First-principles data

amorphous indium gallium zinc oxide with an atomic ratio of In:Ga:Zn = 10:1:1, O atom (bonded to 4 In; 2.85 Å from the defect) at interstitial H (charge -1; as H on metal; nearest metals In at 1.9 Å, In at 2.2 Å, In at 2.5 Å, In at 3.4 Å and In at 3.6 Å)
functional: HSE06 on r2SCAN geometries
remark: such values missed their lab check; a learned potential made the glass; usually not the lowest form at this charge; includes a lasting rearrangement of the glass
¹⁷O NMR quadrupolar coupling parameter C_Q: 2.80 MHz

low-density a-InGaZnO4 (ρ = 5.24 g/cm³), O atom (bonded to 1 In, 1 Ga and 2 Zn at 1.84 to 2.18 Å), pristine structure from quench run 3
functional: HSE06 on r2SCAN geometries
remark: such values missed their lab check; a learned potential made the glass
¹⁷O NMR quadrupolar coupling parameter C_Q: 3.06 MHz

amorphous GaZnO_x (Ga/Zn = 5/1), O atom (bonded to 2 Ga and 1 Zn; 2.71 Å from the defect) at an O vacancy (charge 0; the missing O was bonded to 2 Ga and 2 Zn; nearest metals Ga at 1.5 Å, Ga at 1.7 Å, Zn at 2.5 Å, Zn at 2.6 Å and Ga at 3.3 Å)
functional: r2SCAN meta-GGA
remark: such values missed their lab check; a learned potential made the glass
¹⁷O NMR quadrupolar coupling parameter C_Q: 5.80 MHz
EFG asymmetry parameter η: 0.65

amorphous indium gallium zinc oxide with an atomic ratio of In:Ga:Zn = 3:1:2, O atom (bonded to 3 Ga; 2.67 Å from the defect) at interstitial H (charge -1; as H on metal; nearest metals Zn at 1.7 Å, Ga at 1.8 Å, In at 2.6 Å, Ga at 3.2 Å and Zn at 3.2 Å)
functional: HSE06 on r2SCAN geometries
remark: such values missed their lab check; a learned potential made the glass; usually not the lowest form at this charge
¹⁷O NMR quadrupolar coupling parameter C_Q: 5.22 MHz

amorphous indium gallium zinc oxide with an atomic ratio of In:Ga:Zn = 2:1:1, O atom (bonded to 2 In and 1 Ga; 2.66 Å from the defect) at interstitial H (charge +1; as a hydroxyl; nearest metals In at 2.6 Å, In at 2.7 Å, In at 2.7 Å, Zn at 2.8 Å and Ga at 3.2 Å)
functional: HSE06 on r2SCAN geometries
remark: such values missed their lab check; a learned potential made the glass
¹⁷O NMR quadrupolar coupling parameter C_Q: 3.93 MHz

amorphous indium gallium zinc oxide with an atomic ratio of In:Ga:Zn = 1:1:2, O atom (bonded to 1 In, 1 Ga and 1 Zn; to 2 In, 1 Ga and 1 Zn without the defect; 2.41 Å from the defect) at an O vacancy (charge +2; the missing O was bonded to 2 In and 1 Ga; nearest metals In at 2.2 Å, Ga at 2.5 Å, In at 2.5 Å, Zn at 3.4 Å and In at 3.9 Å)
functional: r2SCAN meta-GGA
remark: such values missed their lab check; a learned potential made the glass; includes a lasting rearrangement of the glass
¹⁷O NMR quadrupolar coupling parameter C_Q: 4.68 MHz
EFG asymmetry parameter η: 0.07

amorphous InZnO_x (In/Zn = 1/1), O atom (bonded to 2 In and 2 Zn; 3.57 Å from the defect) at interstitial H (charge -1; as a hydroxyl; nearest metals Zn at 2.5 Å, Zn at 2.5 Å, Zn at 2.6 Å, In at 2.6 Å and In at 2.6 Å)
functional: HSE06 on r2SCAN geometries
remark: such values missed their lab check; a learned potential made the glass; metals trap two of the electrons, and in HSE06 such forms are almost never as stable as charge +1
¹⁷O NMR quadrupolar coupling parameter C_Q: 3.32 MHz

amorphous indium gallium zinc oxide with an atomic ratio of In:Ga:Zn = 2:3:1, O atom (bonded to 1 In and 2 Ga; 3.73 Å from the defect) at interstitial H (charge -1; as H on metal; nearest metals In at 1.8 Å, Ga at 1.8 Å, Zn at 2.8 Å, Ga at 3.0 Å and In at 3.1 Å)
functional: LAK on r2SCAN geometries
remark: such values missed their lab check; a learned potential made the glass; usually not the lowest form at this charge
¹⁷O NMR quadrupolar coupling parameter C_Q: 4.81 MHz

amorphous InZnO_x (In/Zn = 2/1), O atom (bonded to 3 In and 1 Zn; 3.87 Å from the defect) at interstitial H (charge +1; as a hydroxyl; nearest metals Zn at 2.4 Å, In at 2.7 Å, In at 2.7 Å, Zn at 2.8 Å and In at 2.9 Å)
functional: r2SCAN meta-GGA
remark: such values missed their lab check; a learned potential made the glass; includes a lasting rearrangement of the glass
¹⁷O NMR quadrupolar coupling parameter C_Q: 2.63 MHz
EFG asymmetry parameter η: 0.75

amorphous indium gallium zinc oxide with an atomic ratio of In:Ga:Zn = 2:1:2, O atom (bonded to 1 In, 1 Ga and 1 Zn; 2.37 Å from the defect) at an O vacancy holding two H (charge 0; as two H on metals; the missing O was bonded to 1 In, 1 Ga and 2 Zn; nearest metals Zn at 2.0 Å, Zn at 2.0 Å, Ga at 2.5 Å, In at 2.8 Å and Zn at 3.1 Å)
functional: LAK on r2SCAN geometries
remark: such values missed their lab check; a learned potential made the glass; includes a lasting rearrangement of the glass
¹⁷O NMR quadrupolar coupling parameter C_Q: 5.12 MHz

amorphous indium gallium zinc oxide with an atomic ratio of In:Ga:Zn = 1:3:6, O atom (bonded to 1 Ga and 2 Zn; to 1 Ga and 3 Zn without the defect; 3.75 Å from the defect) at an O vacancy holding two H (charge 0; as two H on metals; the missing O was bonded to 1 Ga and 3 Zn; nearest metals Zn at 2.0 Å, Zn at 2.1 Å, Ga at 2.6 Å, Zn at 2.8 Å and Zn at 3.3 Å)
functional: HSE06 on r2SCAN geometries
remark: such values missed their lab check; a learned potential made the glass
¹⁷O NMR quadrupolar coupling parameter C_Q: 5.14 MHz

amorphous indium gallium zinc oxide with an atomic ratio of In:Ga:Zn = 3:2:1, O atom (bonded to 2 Ga and 2 Zn; 3.66 Å from the defect) at interstitial H (charge +1; as a hydroxyl; nearest metals In at 2.4 Å, In at 2.6 Å, Ga at 2.6 Å, Ga at 2.6 Å and Zn at 2.7 Å)
functional: LAK on r2SCAN geometries
remark: such values missed their lab check; a learned potential made the glass
¹⁷O NMR quadrupolar coupling parameter C_Q: -2.88 MHz

amorphous indium gallium zinc oxide with an atomic ratio of In:Ga:Zn = 1:1:4, O atom (bonded to 1 In and 3 Zn at 1.97 to 2.15 Å), pristine structure from quench run 2
functional: r2SCAN meta-GGA
remark: such values missed their lab check; a learned potential made the glass
¹⁷O NMR quadrupolar coupling parameter C_Q: 2.26 MHz
EFG asymmetry parameter η: 0.17

amorphous indium gallium zinc oxide with an atomic ratio of In:Ga:Zn = 2:2:1, O atom (bonded to 3 In and 1 Ga at 1.89 to 2.36 Å), pristine structure from quench run 3
functional: r2SCAN meta-GGA
remark: such values missed their lab check; a learned potential made the glass
¹⁷O NMR quadrupolar coupling parameter C_Q: 4.57 MHz
EFG asymmetry parameter η: 0.20

amorphous GaZnO_x (Ga/Zn = 1/2), O atom (bonded to 1 Ga and 3 Zn at 1.86 to 1.99 Å), pristine structure from quench run 1
functional: r2SCAN meta-GGA
remark: such values missed their lab check; a learned potential made the glass; the sign means little, as η is near 1
¹⁷O NMR quadrupolar coupling parameter C_Q: -2.40 MHz
EFG asymmetry parameter η: 0.91

amorphous GaZnO_x (Ga/Zn = 2/1), O atom (bonded to 2 Ga and 1 Zn; to 2 Ga and 2 Zn without the defect; 2.84 Å from the defect) at an O vacancy holding one H (charge -1; as H on metal; the missing O was bonded to 2 Ga and 1 Zn; nearest metals Ga at 1.3 Å, Ga at 2.0 Å, Zn at 2.1 Å, Ga at 3.1 Å and Ga at 3.3 Å)
functional: LAK on r2SCAN geometries
remark: such values missed their lab check; a learned potential made the glass; metals trap two of the electrons, and in HSE06 such forms are almost never as stable as charge +1
¹⁷O NMR quadrupolar coupling parameter C_Q: 4.64 MHz

amorphous In-Ga-Zn oxide (In:Ga:Zn = 1:2:1), O atom (bonded to 1 In, 2 Ga and 1 Zn; 3.28 Å from the defect) at an O vacancy (charge 0; the missing O was bonded to 3 Ga; nearest metals Ga at 1.6 Å, Ga at 1.8 Å, Ga at 2.4 Å, Zn at 2.7 Å and Ga at 3.5 Å)
functional: LAK on r2SCAN geometries
remark: such values missed their lab check; a learned potential made the glass
¹⁷O NMR quadrupolar coupling parameter C_Q: 1.59 MHz

amorphous Ga2O3, O atom (bonded to 3 Ga; 3.50 Å from the defect) at an O vacancy holding one H (charge +1; as H on metal; the missing O was bonded to 4 Ga; nearest metals Ga at 1.8 Å, Ga at 2.1 Å, Ga at 2.2 Å, Ga at 2.3 Å and Ga at 3.4 Å)
functional: HSE06 on r2SCAN geometries
remark: such values missed their lab check; a learned potential made the glass
¹⁷O NMR quadrupolar coupling parameter C_Q: 3.83 MHz

amorphous indium gallium zinc oxide with an atomic ratio of In:Ga:Zn = 5:1:6, O atom (bonded to 1 In, 1 Ga and 1 Zn; 2.92 Å from the defect) at an O vacancy holding two H (charge +2; as one H on metal and a hydroxyl; the missing O was bonded to 2 In and 1 Ga; nearest metals Ga at 1.7 Å, In at 2.1 Å, Zn at 3.2 Å, In at 3.3 Å and Zn at 3.4 Å)
functional: LAK on r2SCAN geometries
remark: such values missed their lab check; a learned potential made the glass
¹⁷O NMR quadrupolar coupling parameter C_Q: 4.04 MHz

amorphous In-Ga-Zn oxide (In:Ga:Zn = 4:2:3), O atom (bonded to 2 In, 1 Ga and 1 Zn at 1.91 to 2.26 Å), defect-free, quenched sample 1
functional: HSE06 on r2SCAN geometries
remark: such values missed their lab check; a learned potential made the glass
¹⁷O NMR quadrupolar coupling parameter C_Q: 3.10 MHz

amorphous In-Zn oxide (In:Zn = 1:2), O atom (bonded to 4 Zn; 3.78 Å from the defect) at interstitial H (charge -1; as H on metal; nearest metals Zn at 1.7 Å, Zn at 1.7 Å, Zn at 1.8 Å, Zn at 2.8 Å and In at 3.2 Å)
functional: LAK on r2SCAN geometries
remark: such values missed their lab check; a learned potential made the glass; it may ionize in a larger cell; usually not the lowest form at this charge
¹⁷O NMR quadrupolar coupling parameter C_Q: -1.05 MHz

amorphous indium gallium zinc oxide with an atomic ratio of In:Ga:Zn = 1:3:2, O atom (bonded to 1 In, 1 Ga and 1 Zn; 2.94 Å from the defect) at an O vacancy holding two H (charge +2; as one H on metal and a hydroxyl; the missing O was bonded to 2 In, 1 Ga and 1 Zn; nearest metals Ga at 1.7 Å, In at 2.2 Å, Zn at 2.6 Å, In at 2.7 Å and Ga at 3.7 Å)
functional: HSE06 on r2SCAN geometries
remark: such values missed their lab check; a learned potential made the glass
¹⁷O NMR quadrupolar coupling parameter C_Q: 4.90 MHz

amorphous In-Ga-Zn oxide (In:Ga:Zn = 5:1:3), O atom (bonded to 4 In; 3.50 Å from the defect) at an O vacancy (charge +2; the missing O was bonded to 4 In; nearest metals In at 2.1 Å, In at 2.4 Å, In at 2.5 Å, In at 2.6 Å and Zn at 3.7 Å)
functional: r2SCAN meta-GGA
remark: such values missed their lab check; a learned potential made the glass
¹⁷O NMR quadrupolar coupling parameter C_Q: -0.70 MHz
EFG asymmetry parameter η: 0.60